First-principles data

compound  space group  system  functional  average volume per atom [Å3/atom]
Ta3W3Mo2  Immm  +2.4% uniaxial strain along [001]  GGA-PBEsol  16.4